Simulation summary

According to r2SCAN+U, FrNiAlF6 (space group No. 74) (absolute temperature 300 K) has an intragrain lattice thermal conductivity along a for a grain size of 100 nm of 2.5 W/m·K, a lattice thermal conductivity κ_L of an individual 100 nm crystallite along the b axis of 1.7 W/m·K and a c-axis κ_ph within one 100 nm crystallite of 1.5 W/m·K.
At the r2SCAN level, Yb2O2(CN2) (space group P-3m1) (at 300 K) shows an intragrain lattice thermal conductivity along a for a grain size of 100 nm of 7.2 W/m·K, a lattice thermal conductivity κ_L of an individual 100 nm crystallite along the b axis of 7.2 W/m·K and a c-axis κ_ph within one 100 nm crystallite of 3.4 W/m·K.
According to r2SCAN+U, SrFe3O(PO4)3 (space group No. 11) (absolute temperature 300 K) has an intragrain lattice thermal conductivity along a for a grain size of 100 nm of 1.3 W/m·K, a lattice thermal conductivity κ_L of an individual 100 nm crystallite along the b axis of 3.2 W/m·K and a c-axis κ_ph within one 100 nm crystallite of 1.5 W/m·K.
At the r2SCAN level, LaBiO3 (space group Pnma) (at 300 K) shows an intragrain lattice thermal conductivity along a for a grain size of 100 nm of 2.6 W/m·K, a lattice thermal conductivity κ_L of an individual 100 nm crystallite along the b axis of 2.9 W/m·K and a c-axis κ_ph within one 100 nm crystallite of 2.6 W/m·K.
According to r2SCAN, potassium holmium double tungstate (space group No. 15) (absolute temperature 600 K) has an intragrain lattice thermal conductivity along a for a grain size of 100 nm of 1.4 W/m·K, a lattice thermal conductivity κ_L of an individual 100 nm crystallite along the b axis of 1.1 W/m·K and a c-axis κ_ph within one 100 nm crystallite of 1.9 W/m·K.
According to r2SCAN, chalcopyrite zinc tin nitride (absolute temperature 600 K) has an intragrain lattice thermal conductivity along a for a grain size of 100 nm of 12 W/m·K, a lattice thermal conductivity κ_L of an individual 100 nm crystallite along the b axis of 12 W/m·K and a c-axis κ_ph within one 100 nm crystallite of 12 W/m·K.
According to r2SCAN+rVV10, Gd2TeS2 (space group No. 164) (absolute temperature 600 K) has an intragrain lattice thermal conductivity along a for a grain size of 100 nm of 1.4 W/m·K, a lattice thermal conductivity κ_L of an individual 100 nm crystallite along the b axis of 1.4 W/m·K and a c-axis κ_ph within one 100 nm crystallite of 1.5 W/m·K.
At the r2SCAN level, Sr4MgFe2O6S2 (space group P-4m2) (at 300 K) shows an intragrain lattice thermal conductivity along a for a grain size of 100 nm of 4.4 W/m·K, a lattice thermal conductivity κ_L of an individual 100 nm crystallite along the b axis of 4.4 W/m·K and a c-axis κ_ph within one 100 nm crystallite of 1.4 W/m·K.
According to r2SCAN, B6C (space group No. 166) (absolute temperature 600 K) has an intragrain lattice thermal conductivity along a for a grain size of 100 nm of 31 W/m·K, a lattice thermal conductivity κ_L of an individual 100 nm crystallite along the b axis of 31 W/m·K and a c-axis κ_ph within one 100 nm crystallite of 19 W/m·K.
According to r2SCAN+rVV10, GeP2S6 (space group No. 146) (absolute temperature 600 K) has an intragrain lattice thermal conductivity along a for a grain size of 100 nm of 2.9 W/m·K, a lattice thermal conductivity κ_L of an individual 100 nm crystallite along the b axis of 2.9 W/m·K and a c-axis κ_ph within one 100 nm crystallite of 0.66 W/m·K.
According to r2SCAN, LuBi2O4I (space group No. 123) (absolute temperature 300 K) has an intragrain lattice thermal conductivity along a for a grain size of 100 nm of 5.1 W/m·K, a lattice thermal conductivity κ_L of an individual 100 nm crystallite along the b axis of 5.1 W/m·K and a c-axis κ_ph within one 100 nm crystallite of 0.78 W/m·K.
At the r2SCAN level, LuInO3 (space group No. 185) (absolute temperature 600 K) shows an intragrain lattice thermal conductivity along a for a grain size of 100 nm of 3.0 W/m·K, a lattice thermal conductivity κ_L of an individual 100 nm crystallite along the b axis of 3.0 W/m·K and a c-axis κ_ph within one 100 nm crystallite of 3.3 W/m·K.